compound & symmetry & theory & remark & result \\
\hline
δ-Ni2Al3 & P-3m1 & r²SCAN+rVV10//rev-vdW-DF2 & - & Δ$_f$H at T = 298 K within the harmonic approximation -0.626 eV per atom \\
Pd$_8$Al$_{21}$ & I4$_1$/a & RPBE//rev-vdW-DF2 & counts from a falsely ferromagnetic state of an element & Δ$_f$H at T = 298 K within the harmonic approximation -0.534 eV per atom \\
Pd$_2$Al & Pnma & RPBE//rev-vdW-DF2 & counts from a falsely ferromagnetic state of an element & Δ$_f$H at T = 298 K within the harmonic approximation -0.805 eV per atom \\
molybdenum(IV) chloride (MoCl$_4$) & P$\bar{3}$1m & r²SCAN+rVV10//rev-vdW-DF2 & not checked against measurements; has imaginary modes; open d shells are described poorly without a U & heat of formation at 298 K from solid molybdenum and Cl$_2$ gas at 1 bar, with harmonic phonons -1.093 eV per atom \\
WI2 & Cmce & RPBE//rev-vdW-DF2 & not checked against measurements & heat of formation at 298 K from solid tungsten and I2 gas at 1 bar, with harmonic phonons -0.181 eV per atom \\
vanadium hemicarbide (V$_2$C) & Pbcn & RPBE//rev-vdW-DF2 & not checked against measurements & Δ$_f$H at T = 298 K within the harmonic approximation -0.496 eV per atom \\
Sc3P2 & Pnma & RPBE//rev-vdW-DF2 & not checked against measurements & heat of formation at 298 K from solid scandium and black phosphorus, with harmonic phonons -1.277 eV per atom \\
Cu2Al3 & P-3m1 & rev-vdW-DF2 & - & Δ$_f$H at T = 298 K within the harmonic approximation -0.167 eV per atom \\